CdAl₄As₂S₄ (C222) by r²SCAN+rVV10 => mass density 3.34 g/cm^3, formation energy ΔEcp relative to the most competing phases 51 meV per atom, crystal binding energy relative to isolated atoms 4.06 eV atom⁻¹
BiSb₃S₆ (P2₁/m) by r²SCAN+rVV10 => mass density 5.10 g/cm^3, formation energy ΔEcp relative to the most competing phases 22 meV per atom, crystal binding energy relative to isolated atoms 3.27 eV atom⁻¹
Mg₂AlO₂(BO₃) (Pbam) by r²SCAN+rVV10 => mass density 3.47 g/cm^3, formation energy ΔEcp relative to the most competing phases -3 meV per atom, crystal binding energy relative to isolated atoms 6.17 eV atom⁻¹
Nb₂Cr₃Si (P6₃/mmc) by DFT (r2SCAN) => mass density 7.48 g/cm^3, formation energy ΔEcp relative to the most competing phases 94 meV per atom, crystal binding energy relative to isolated atoms 4.90 eV atom⁻¹, Fermi-level density of states 0.38 per eV per atom